Relaxed structures from a DFT study of these cases:
- C on O's site with added H near the interface of amorphous HfO2 on amorphous InGa3Zn2O8
- C on O's site near the interface of amorphous HfO2 on amorphous InGa3Zn2O8

They can include metastable forms and reference structures, such as a clean host or a free molecule. Learned potentials proposed many of the starting structures, and made any amorphous part.

A periodic cell (CGa30Hf40In10O159Zn20, charge +2), relaxed in r2SCAN:
260
Lattice="11 0 0 0 11 0 0 0 25.96" pbc="T T T"
Ga 0.895 4.839 0.207
O 0.634 1.296 0.399
Ga 1.852 9.303 0.562
O 4.548 5.702 0.7
O 0.66 7.919 0.74
O 4.333 10.96 0.675
O 10.27 5.798 0.94
O 3.511 8.428 0.926
Zn 4.781 1.877 0.992
In 9.752 2.411 1.123
O 7.658 9.929 1.327
Zn 7.278 0.831 1.72
O 1.852 5.479 1.707
O 7.227 5.844 1.665
Zn 7.111 7.935 1.812
In 9.764 9.819 1.851
O 1.018 10.303 1.917
Ga 1.412 1.265 2.138
O 6.232 2.597 2.139
Zn 5.748 4.555 2.052
Ga 4.539 9.749 2.119
O 3.17 1.998 2.177
Ga 0.514 6.749 2.273
O 9.098 7.778 2.316
O 0.604 3.011 2.405
O 9.327 0.833 2.496
Ga 8.906 5.548 2.535
In 3.482 6.746 2.481
O 8.89 3.677 2.575
Zn 2.655 3.814 2.706
O 5.27 8.041 2.874
O 5.785 0.035 3.019
O 1.701 7.832 3.18
O 4.285 4.878 3.365
O 3.341 10.137 3.462
Zn 7.546 2.823 3.644
O 10.588 5.763 3.562
Zn 4.06 0.982 3.706
Ga 1.49 9.651 3.715
Ga 0.204 4.046 3.921
O 1.186 0.726 4.043
O 10.328 9.626 4.007
O 8.135 6.04 4.264
In 10.103 0.783 4.518
In 9.104 7.908 4.475
Ga 6.776 10.623 4.493
O 1.943 4.269 4.576
Ga 5.526 7.83 4.724
O 7.15 8.857 4.693
O 3.51 6.872 4.864
O 8.045 0.951 4.958
O 10.287 2.919 5.049
O 6.626 3.515 5.134
Ga 3.532 5.015 5.162
O 3.7 1.917 5.287
Ga 7.234 5.155 5.571
O 1.663 9.39 5.591
O 5.911 6.402 5.781
O 5.916 0.211 6.01
In 1.923 1.152 6.018
Ga 2.808 8.073 6.043
Zn 5.113 2.799 6.187
O 4.621 8.663 6.338
O 9.766 7.889 6.442
O 10.834 0.314 6.574
Zn 0.026 9.324 6.662
Ga 7.52 1.076 6.793
Ga 10.492 3.331 6.827
O 4.133 4.457 6.844
O 10.543 5.132 7.109
Ga 4.798 10.332 7.134
O 1.12 2.599 7.329
O 7.963 5.15 7.286
O 3.105 0.009 7.453
Zn 5.638 7.208 7.477
O 6.34 2.242 7.633
O 9.127 2.266 7.603
Ga 9.152 6.571 7.575
O 2.067 7.526 7.641
O 8.368 10.726 7.832
Zn 0.99 5.925 7.892
Ga 9.977 0.597 8.282
O 7.424 7.585 8.272
O 5.845 10.277 8.634
In 7.73 3.56 8.717
Ga 4.269 4.629 8.735
O 0.408 9.897 8.698
Ga 7.506 9.36 8.867
Ga 2.248 10.313 8.936
Zn 1.929 2.489 8.999
O 4.582 6.644 9.03
O 10.29 6.935 9.098
Zn 5.544 1.332 9.211
O 2.352 5.401 9.218
O 3.856 2.863 9.361
Ga 2.821 7.361 9.387
O 6.044 4.601 9.532
O 3.484 9.116 9.589
Ga 10.757 8.69 9.997
O 2.091 0.731 10.054
O 9.885 1.061 10.149
O 8.977 9.306 10.137
O 7.106 2.081 10.178
O 9.126 4.184 10.191
In 6.498 6.533 10.185
Ga 9.717 5.887 10.557
O 1.356 7.828 10.615
O 6.439 8.67 10.61
O 1.084 3.058 10.65
Ga 4.849 9.658 10.791
O 4.994 0.462 10.869
Ga 1.85 4.736 10.912
Ga 8.242 0.966 11.094
Zn 0.579 0.543 11.203
O 8.327 6.845 11.189
In 3.549 1.833 11.33
O 0.162 5.35 11.572
In 10.179 3.127 11.745
Zn 6.535 3.325 11.664
Ga 8.037 8.763 11.722
O 0.154 9.708 11.892
O 5.924 6.09 12.334
O 7.899 10.634 12.294
O 4.618 3.189 12.52
Ga 1.147 8.163 12.544
O 4.385 9.001 12.461
O 8.065 2.156 12.585
Ga 3.322 4.582 12.728
C 6.578 5.035 12.693
O 2.717 0.752 12.914
O 10.978 1.481 12.853
O 2.136 6.569 13.056
O 10.574 7.426 13.283
Zn 5.743 7.911 13.351
O 7.608 8.28 13.433
O 1.639 3.768 13.485
Zn 10.377 10.564 13.46
O 9.787 4.149 13.565
Hf 0.297 5.546 13.699
Zn 3.425 10.097 13.697
O 6.875 4.926 13.955
Hf 7.513 0.857 14.142
Hf 1.647 1.874 14.156
O 1.952 8.749 14.247
O 4.037 5.239 14.363
Zn 8.959 7.591 14.52
O 5.939 2.06 14.908
Hf 3.058 7.041 14.865
O 9.048 10.78 14.861
O 0.642 0.078 15.032
O 4.925 7.89 15.095
O 9.799 5.961 15.247
O 6.157 10.56 15.193
O 8.629 2.224 15.328
Hf 5.156 3.862 15.303
Hf 8.655 4.231 15.283
O 3.376 2.424 15.354
O 1.458 5.772 15.432
O 3.23 10.615 15.577
O 0.713 2.444 15.96
Hf 4.738 0.778 16.209
Hf 10.126 1.087 16.156
O 7.856 7.743 16.298
Hf 1.423 9.58 16.273
O 6.901 4.646 16.384
Hf 6.177 8.928 16.43
O 2.669 7.888 16.684
O 10.846 7.989 16.657
Hf 0.111 5.963 16.893
O 9.846 4.279 17.005
O 4.405 3.911 17.149
Hf 2.311 2.998 17.154
O 10.435 10.433 17.354
O 6.117 1.363 17.644
Hf 9.183 8.625 17.738
O 4.951 9.979 17.727
O 5.441 7.433 17.762
O 3.608 1.608 17.874
O 1.616 4.718 17.931
Hf 6.802 6.021 17.892
O 7.593 9.869 17.868
O 9.604 1.752 18
O 2.193 10.108 18.003
Hf 3.56 8.287 18.478
O 1.235 2.024 18.622
O 8.378 6.927 18.735
Hf 5.317 2.891 18.824
Hf 10.432 3.476 18.887
O 10.761 5.886 18.917
O 6.011 4.87 19.229
O 1.642 7.743 19.202
Hf 6.517 0.097 19.288
Hf 10.101 0.243 19.326
Hf 2.753 0.531 19.419
O 3.7 6.397 19.511
O 10.108 8.982 19.493
O 8.851 4.351 19.831
O 6.981 2.213 19.857
Hf 1.705 5.775 19.861
O 4.742 1.013 20.036
O 3.421 9.561 20.15
O 0.86 10.907 20.28
O 8.352 10.922 20.261
O 4.189 3.462 20.396
O 10.006 2.011 20.477
O 0.704 4 20.458
Hf 9.457 6.248 20.462
Hf 0.905 8.882 20.683
O 6.212 9.727 20.913
Hf 4.642 5.351 21.1
O 2.465 1.65 21.2
Hf 7.784 3.304 21.348
O 0.3 6.849 21.295
O 8.235 7.597 21.373
Hf 0.639 2.269 21.597
O 2.615 5.654 21.69
O 6.584 4.897 21.795
Hf 8.145 9.576 21.842
O 5.305 7.172 21.931
Hf 4.458 9.094 21.904
Hf 4.301 2.057 22.049
O 10.305 9.523 21.992
O 9.021 5.253 22.235
O 2.321 8.465 22.168
O 6.31 2.201 22.517
O 4.32 0.001 22.558
O 4.233 4.017 22.87
Hf 7.189 6.595 22.868
O 8.772 2.704 23.035
Hf 1.661 6.771 23.098
O 0.518 3.446 23.193
O 0.48 0.907 23.268
O 7.18 8.639 23.455
O 8.68 10.688 23.541
Hf 10.687 10.156 23.833
Hf 9.67 4.336 23.944
O 0.324 8.196 23.969
O 4.329 8.92 24.039
O 3.217 1.726 24.061
Hf 7.158 2.148 24.434
O 5.835 5.929 24.415
O 3.143 6.356 24.384
O 0.338 5.767 24.497
O 8.609 6.395 24.509
Hf 3.949 10.86 24.589
O 6.104 0.274 24.7
Hf 1.306 2.17 24.707
Hf 4.168 4.447 24.793
O 1.95 10.267 24.973
O 8.05 3.875 25.122
Hf 7.494 9.899 25.163
O 5.443 2.974 25.391
Hf 10.208 7.322 25.402
Hf 4.669 7.427 25.367
O 2.36 3.821 25.5
O 10.707 3.471 25.567
O 9.61 9.352 25.564
Zn 7.25 5.496 25.762
O 8.253 1.224 25.913
O 6.387 8.261 25.938

A periodic cell (CGa30Hf40In10O159Zn20, charge -2), relaxed in r2SCAN:
260
Lattice="11 0 0 0 11 0 0 0 25.96" pbc="T T T"
Ga 0.86 4.805 0.218
O 0.648 1.3 0.329
Ga 1.834 9.313 0.541
O 4.283 10.97 0.63
O 4.51 5.711 0.689
O 0.65 7.923 0.725
O 10.271 5.785 0.93
O 3.485 8.443 0.89
Zn 4.778 1.868 1.001
In 9.71 2.435 1.083
O 7.685 9.942 1.322
Zn 7.291 0.844 1.744
O 1.847 5.479 1.679
O 7.187 5.869 1.693
Zn 7.095 7.967 1.813
In 9.781 9.823 1.844
O 1.024 10.324 1.887
Ga 1.399 1.281 2.098
O 3.155 2.018 2.148
O 6.234 2.605 2.122
Zn 5.764 4.552 2.146
Ga 4.519 9.767 2.091
O 0.574 3.031 2.33
Ga 0.518 6.755 2.26
O 9.093 7.773 2.285
O 9.333 0.861 2.452
O 8.866 3.71 2.538
Ga 8.896 5.588 2.538
In 3.476 6.764 2.481
Zn 2.672 3.826 2.697
O 5.248 8.07 2.848
O 5.765 0.05 2.98
O 1.707 7.855 3.131
O 4.265 4.91 3.362
O 3.328 10.168 3.436
O 10.597 5.778 3.543
Zn 4.051 1.003 3.706
Zn 7.572 2.809 3.664
Ga 1.493 9.662 3.722
Ga 0.193 4.054 3.87
O 1.187 0.765 4.008
O 10.34 9.646 3.97
O 8.164 6.07 4.26
In 10.104 0.81 4.509
O 1.927 4.265 4.529
In 9.092 7.952 4.487
Ga 6.763 10.67 4.475
Ga 5.483 7.891 4.718
O 7.135 8.898 4.651
O 8.029 1.027 4.912
O 3.482 6.903 4.869
O 10.25 2.991 5.031
O 6.579 3.594 5.067
O 3.714 2 5.247
Ga 3.49 5.049 5.165
Ga 7.238 5.197 5.558
O 1.652 9.334 5.58
O 5.923 6.455 5.741
O 5.914 0.259 5.996
In 1.93 1.256 5.998
Ga 2.793 8.044 6.13
Zn 5.093 2.902 6.2
O 4.608 8.714 6.336
O 9.783 7.913 6.445
O 10.862 0.348 6.527
Zn 0.048 9.338 6.682
Ga 7.513 1.138 6.778
Ga 10.47 3.44 6.808
O 4.086 4.539 6.84
Ga 4.777 10.398 7.131
O 1.09 2.688 7.295
O 7.994 5.191 7.261
O 10.581 5.187 7.314
O 3.067 0.044 7.391
Zn 5.714 7.271 7.438
O 6.367 2.344 7.597
O 9.136 2.34 7.587
Ga 9.154 6.637 7.619
O 2.059 7.484 7.723
O 8.376 10.789 7.801
Ga 10.011 0.66 8.209
O 7.471 7.677 8.238
Zn 0.975 5.919 8.295
O 5.83 10.422 8.631
In 7.742 3.631 8.728
O 0.394 9.885 8.669
Ga 4.262 4.713 8.761
O 4.589 6.715 8.903
Ga 7.478 9.446 8.856
Ga 2.225 10.373 8.893
Zn 1.848 2.675 8.979
O 3.833 2.905 9.131
Zn 5.561 1.551 9.207
O 10.226 6.968 9.224
Ga 2.893 7.445 9.449
O 6.051 4.673 9.509
O 2.432 5.523 9.608
O 3.502 9.226 9.572
O 2.024 0.805 9.992
Ga 10.713 8.739 10.013
O 10.009 1.075 10.057
O 7.246 2.093 10.176
In 6.364 6.629 10.227
O 8.929 9.463 10.193
O 8.946 4.171 10.487
O 6.418 8.805 10.499
O 1.372 7.931 10.599
Ga 9.611 5.901 10.686
Ga 4.899 9.915 10.684
O 4.883 0.73 10.786
O 1.312 3.193 10.762
Ga 8.359 0.837 10.96
Zn 0.575 0.435 11.147
In 3.411 2.107 11.163
O 8.214 6.911 11.209
Ga 2.013 4.892 11.421
O 0.084 5.354 11.623
O 3.714 4.116 11.716
Ga 7.918 8.84 11.716
Zn 7.444 3.411 11.771
In 10.447 3.075 11.873
O 0.064 9.655 11.861
O 5.202 6.624 11.966
O 7.475 10.729 12.18
O 4.473 9.37 12.395
O 8.677 1.909 12.473
Ga 1.154 8.118 12.479
Ga 5.071 4.948 12.633
O 2.128 6.405 12.794
O 0.256 1.278 12.897
O 3.08 1.17 12.99
Zn 5.687 8.08 13.19
O 1.38 3.803 13.312
C 6.426 3.756 13.399
O 10.615 7.445 13.373
O 7.602 8.286 13.427
Zn 10.305 10.511 13.422
O 9.761 4.148 13.633
Zn 3.43 10.329 13.572
Hf 0.245 5.531 13.766
Hf 7.329 0.954 13.972
Hf 1.752 2.076 14.109
O 2.12 8.686 14.056
O 4.222 5.255 14.373
Zn 9.018 7.587 14.518
O 7.021 4.497 14.618
Hf 3.151 6.906 14.639
O 8.79 10.781 14.632
O 5.544 1.685 14.965
O 4.92 7.866 14.97
Hf 5.054 3.621 15.205
O 0.195 10.459 15.156
O 8.48 2.148 15.298
O 1.603 5.717 15.29
O 6.155 10.377 15.285
Hf 8.819 4.14 15.433
O 2.995 10.843 15.417
O 3.079 2.929 15.54
O 9.996 5.904 15.478
O 0.621 1.898 15.809
Hf 9.893 0.816 16.06
Hf 1.534 9.417 16.116
O 8.019 7.764 16.199
Hf 4.721 0.408 16.329
Hf 6.204 8.654 16.367
O 2.655 7.645 16.582
O 10.915 8.064 16.767
O 10.934 4.028 16.943
Hf 0.558 6.128 16.963
O 5.533 3.99 17.131
Hf 1.795 2.96 17.194
O 8.313 4.47 17.373
O 4.737 9.659 17.515
O 5.444 7.123 17.624
O 9.897 10.41 17.56
O 5.997 1.124 17.741
Hf 9.09 8.489 17.824
O 3.474 1.803 17.893
O 9.473 1.874 17.851
O 2.098 10.099 17.88
O 2.107 4.837 17.974
O 7.334 9.574 18.025
Hf 6.756 5.615 18.067
Hf 3.605 8.046 18.404
O 0.987 1.731 18.642
Hf 9.948 3.69 18.742
Hf 5.244 2.762 18.842
O 10.663 5.782 18.812
O 8.136 6.892 18.8
O 1.634 7.548 19.039
Hf 10.127 0.511 19.237
Hf 2.656 0.459 19.343
Hf 6.546 10.982 19.372
O 5.991 4.706 19.582
O 10.091 8.392 19.6
O 3.779 6.392 19.665
O 6.934 2.101 19.846
Hf 1.737 5.64 19.877
O 4.646 0.899 20.015
O 8.654 4.538 20.017
O 3.387 9.414 20.028
O 0.613 3.934 20.218
O 0.771 10.738 20.187
O 8.447 10.821 20.187
O 4.124 3.383 20.442
Hf 9.434 6.438 20.429
O 9.782 2.155 20.461
Hf 0.888 8.742 20.561
O 6.204 9.744 21.006
O 2.324 1.607 21.131
Hf 4.666 5.267 21.234
Hf 7.654 3.27 21.332
O 0.365 6.741 21.27
O 8.113 7.646 21.382
Hf 0.525 2.358 21.49
O 2.586 5.512 21.723
Hf 4.381 9.014 21.853
Hf 8.173 9.592 21.873
Hf 4.185 1.98 22.023
O 6.589 4.851 22.038
O 5.3 7.145 21.986
O 10.312 9.442 21.977
O 2.299 8.38 22.099
O 9.084 5.494 22.328
O 6.213 2.123 22.482
O 4.185 10.927 22.498
O 4.205 3.95 22.919
Hf 7.232 6.615 22.933
O 8.677 2.773 22.999
O 0.453 3.496 23.093
Hf 1.624 6.708 23.079
O 0.414 0.935 23.195
O 7.267 8.651 23.528
O 8.717 10.73 23.52
Hf 10.723 10.136 23.791
Hf 9.611 4.386 23.927
O 0.322 8.153 23.947
O 3.156 1.673 24.006
O 4.295 8.89 23.994
Hf 7.085 2.152 24.407
O 3.132 6.345 24.356
O 0.312 5.75 24.501
O 5.823 5.943 24.459
Hf 3.913 10.822 24.548
O 6.058 0.255 24.628
Hf 1.254 2.172 24.628
O 8.565 6.383 24.627
Hf 4.14 4.465 24.828
O 1.895 10.226 24.905
O 8.022 3.85 25.14
Hf 7.511 9.955 25.174
O 5.405 2.956 25.371
Hf 10.202 7.327 25.406
Hf 4.66 7.436 25.365
O 10.672 3.455 25.504
O 2.321 3.807 25.452
O 9.629 9.365 25.521
Zn 7.2 5.442 25.815
O 8.185 1.19 25.853
O 6.326 8.347 25.948

A periodic cell (CGa30Hf40In10O159Zn20, charge -2), relaxed in r2SCAN:
260
Lattice="11 0 0 0 11 0 0 0 25.96" pbc="T T T"
Ga 0.879 4.823 0.197
O 0.652 1.308 0.332
Ga 1.846 9.323 0.54
O 4.299 10.968 0.635
O 4.529 5.722 0.691
O 0.635 7.956 0.744
O 10.29 5.803 0.921
O 3.492 8.443 0.889
Zn 4.791 1.868 0.993
In 9.735 2.431 1.081
O 7.704 9.943 1.316
Zn 7.308 0.841 1.738
O 1.857 5.48 1.672
O 7.197 5.862 1.692
Zn 7.102 7.963 1.805
In 9.796 9.809 1.842
O 1.041 10.329 1.895
Ga 1.411 1.274 2.102
O 3.167 2.01 2.146
O 6.249 2.599 2.119
Zn 5.768 4.546 2.123
Ga 4.529 9.761 2.09
O 0.589 3.021 2.344
Ga 0.528 6.753 2.257
O 9.084 7.765 2.3
O 9.351 0.852 2.451
O 8.887 3.705 2.539
Ga 8.905 5.586 2.534
In 3.49 6.751 2.471
Zn 2.666 3.818 2.688
O 5.258 8.059 2.846
O 5.778 0.041 2.975
O 1.723 7.847 3.131
O 4.271 4.885 3.352
O 3.345 10.157 3.444
O 10.607 5.773 3.54
Zn 4.061 0.996 3.701
Zn 7.584 2.804 3.654
Ga 1.51 9.654 3.724
Ga 0.192 4.046 3.875
O 1.2 0.751 4.019
O 10.347 9.627 3.972
O 8.175 6.044 4.269
In 10.111 0.79 4.503
O 1.928 4.248 4.534
In 9.091 7.935 4.491
Ga 6.766 10.648 4.47
Ga 5.487 7.866 4.715
O 7.135 8.877 4.661
O 8.033 0.999 4.91
O 3.493 6.872 4.858
O 10.259 2.965 5.032
O 6.598 3.559 5.078
O 3.716 1.998 5.24
Ga 3.501 5.018 5.157
Ga 7.244 5.171 5.562
O 1.656 9.302 5.58
O 5.924 6.425 5.737
O 5.904 0.234 5.986
In 1.935 1.266 6.003
Ga 2.788 8.002 6.117
Zn 5.104 2.875 6.197
O 4.6 8.68 6.335
O 10.868 0.324 6.52
O 9.768 7.888 6.455
Zn 0.044 9.309 6.661
Ga 7.507 1.111 6.77
Ga 10.46 3.402 6.811
O 4.09 4.508 6.841
Ga 4.768 10.37 7.119
O 1.08 2.665 7.332
O 7.988 5.147 7.271
O 10.575 5.156 7.285
O 3.066 0.038 7.386
Zn 5.682 7.231 7.435
O 6.353 2.301 7.605
O 9.126 2.301 7.586
Ga 9.154 6.59 7.617
O 2.057 7.414 7.703
O 8.367 10.751 7.78
Ga 10.008 0.613 8.191
O 7.451 7.621 8.236
Zn 0.972 5.861 8.279
O 0.393 9.833 8.649
O 5.821 10.368 8.621
In 7.733 3.585 8.736
Ga 4.255 4.665 8.757
Ga 7.468 9.401 8.827
O 4.578 6.671 8.918
Ga 2.21 10.354 8.875
Zn 1.812 2.646 9.032
Zn 5.548 1.502 9.214
O 3.811 2.87 9.167
O 10.222 6.897 9.229
Ga 2.873 7.408 9.431
O 6.037 4.617 9.515
O 3.479 9.187 9.532
O 2.422 5.477 9.616
O 1.997 0.765 10
O 10.028 1.016 10.034
Ga 10.701 8.685 9.986
O 8.921 9.401 10.142
O 7.236 2.041 10.172
In 6.393 6.575 10.191
O 8.901 4.133 10.521
O 6.405 8.746 10.493
O 1.355 7.883 10.593
Ga 9.613 5.842 10.708
Ga 4.875 9.844 10.661
O 4.874 0.658 10.784
O 1.306 3.153 10.837
Ga 8.386 0.81 10.912
Zn 0.564 0.381 11.176
In 3.401 2.033 11.187
O 8.228 6.875 11.217
Ga 2.001 4.884 11.419
O 0.08 5.293 11.662
Ga 7.927 8.786 11.679
Zn 7.463 3.386 11.801
O 3.646 4.03 11.813
O 0.01 9.589 11.856
In 10.462 3.042 11.986
O 5.353 6.431 11.999
O 7.554 10.675 12.139
O 4.419 9.228 12.343
O 8.681 1.875 12.45
Ga 1.101 8.054 12.473
Ga 5.081 4.782 12.648
O 2.088 6.358 12.804
O 0.245 1.211 12.934
O 3.046 1.035 12.963
Zn 5.678 7.967 13.144
O 10.574 7.388 13.404
O 7.566 8.303 13.407
C 6.488 3.624 13.534
O 1.243 3.679 13.514
Zn 10.301 10.431 13.451
O 9.539 4.262 13.559
Zn 3.438 10.215 13.574
Hf 0.169 5.463 13.817
Hf 7.401 0.846 13.906
O 2.043 8.67 14.038
O 5.833 2.293 14.056
Hf 1.788 1.92 14.186
O 4.141 5.28 14.355
Zn 8.988 7.607 14.51
Hf 3.097 6.974 14.648
O 8.788 10.72 14.716
O 4.873 7.994 14.925
O 0.2 10.507 15.146
O 5.973 10.778 15.214
O 8.441 2.178 15.271
Hf 5.127 3.894 15.285
Hf 8.414 4.234 15.291
O 1.558 5.777 15.311
O 2.911 10.829 15.384
O 9.883 5.799 15.525
O 3.306 2.671 15.582
O 6.733 5.287 15.728
O 0.689 1.862 15.902
Hf 9.888 0.878 16.072
O 7.991 8.001 16.114
Hf 1.442 9.417 16.188
Hf 6.157 8.827 16.302
Hf 4.495 0.55 16.425
O 2.684 7.733 16.567
O 10.866 8.022 16.75
O 0.02 3.982 17.023
Hf 0.46 6.053 16.967
Hf 1.836 2.948 17.266
O 5.245 3.968 17.259
O 8.361 4.3 17.411
O 4.659 9.825 17.446
O 9.974 10.411 17.54
O 5.479 7.324 17.585
O 5.97 1.212 17.693
Hf 6.755 5.62 17.828
Hf 9.048 8.536 17.792
O 9.458 1.817 17.864
O 2.058 10.133 17.908
O 3.448 1.75 17.982
O 2.147 4.86 17.964
O 7.296 9.672 17.975
Hf 3.615 8.091 18.398
O 0.992 1.752 18.706
Hf 9.906 3.654 18.699
O 8.173 6.852 18.652
O 10.69 5.776 18.846
Hf 5.261 2.809 18.91
O 1.653 7.587 19.06
Hf 10.159 0.487 19.251
Hf 6.557 0.056 19.358
Hf 2.675 0.44 19.431
O 6.034 4.752 19.5
O 3.82 6.434 19.611
O 10.065 8.409 19.578
O 6.985 2.118 19.844
Hf 1.755 5.654 19.859
O 3.477 9.458 20.003
O 4.687 0.937 20.053
O 8.71 4.538 20.057
O 0.68 3.951 20.247
O 0.79 10.731 20.237
O 8.459 10.82 20.163
Hf 9.419 6.441 20.397
O 9.802 2.145 20.457
O 4.116 3.425 20.464
Hf 0.842 8.726 20.571
O 6.22 9.785 20.985
O 2.353 1.607 21.164
Hf 4.721 5.312 21.162
Hf 7.689 3.29 21.333
O 0.352 6.749 21.276
O 8.078 7.651 21.33
Hf 0.546 2.387 21.47
O 2.637 5.578 21.692
Hf 4.41 9.036 21.849
Hf 8.162 9.597 21.853
O 6.606 4.872 22.007
O 5.317 7.172 21.98
O 10.288 9.43 21.978
Hf 4.208 2.015 22.051
O 2.317 8.407 22.066
O 9.087 5.537 22.344
O 6.235 2.144 22.49
O 4.209 10.946 22.508
O 4.229 3.982 22.912
Hf 7.247 6.626 22.924
O 8.704 2.788 22.998
O 0.463 3.501 23.097
Hf 1.656 6.733 23.06
O 0.424 0.94 23.202
O 7.276 8.659 23.513
O 8.71 10.745 23.506
Hf 10.714 10.152 23.779
Hf 9.633 4.402 23.919
O 0.361 8.181 23.945
O 3.176 1.693 24.017
O 4.307 8.901 23.993
Hf 7.108 2.166 24.409
O 3.14 6.358 24.361
O 0.334 5.769 24.485
O 5.836 5.955 24.451
O 6.075 0.27 24.64
Hf 1.262 2.178 24.626
O 8.574 6.417 24.637
Hf 3.925 10.832 24.551
Hf 4.156 4.473 24.812
O 1.918 10.247 24.915
O 8.037 3.872 25.127
Hf 7.521 9.959 25.165
O 5.423 2.968 25.374
O 2.336 3.817 25.444
Hf 10.227 7.339 25.387
Hf 4.67 7.443 25.358
O 10.688 3.472 25.507
O 9.636 9.376 25.507
Zn 7.217 5.462 25.808
O 8.21 1.207 25.857
O 6.337 8.354 25.944
